Computed values

NbCo [Pm-3m] / r2SCAN / bulk modulus: 195 GPa
MgAs$_{2}$Te$_{2}$Se$_{2}$ [R$\bar{3}$m] / vdW-DF-cx / density: 5.68 g/cm³ / energy above competing phases: 14 meV/atom
FePdO$_{2}$ [R$\bar{3}$m] / r2SCAN+U / largest atomic moment: 3.94 μB / magnetisation: 0.00 T / size of the spin polarisation at Fermi level: 0.00 % / lead of parallel spins over the best other order: -39 meV per magnetic atom
CdZn3B6O13 [R3m], (01-12) surface / r2SCAN / surface energy: 1.27 J/m2
Na4CaFe3(PO4)4 [P2/m] / r2SCAN+U (remark: the magnetic order is undecided) / net moment: 0.14 μB/atom
LaCu$_{3}$FeHfTi$_{2}$O$_{12}$ [P$\bar{1}$] / r2SCAN+U / bulk modulus: 215 GPa
YMgAl [P63/mmc] / PBEsol / bulk modulus: 60 GPa
BaV$_{2}$O$_{6}$(100) surface [C2/m] / r2SCAN+rVV10 / surface energy: 0.58 J/m2